First-principles data

HSE gives Ga on Al's site next to Hf on Al's site in wurtzite AlN (P63mc) (charge 0, spin 1/2, about C1 symmetry, nucleus: Al with 4 N at 1.90 to 1.92 Å, 2.98 Å from the atom with the most spin) (remark: the isotropic part lacks core polarization) a ²⁷Al isotropic hyperfine coupling constant of 7.69 MHz and a ²⁷Al dipolar hyperfine coupling b (A_∥ = a_iso + 2b) of 7.99 MHz.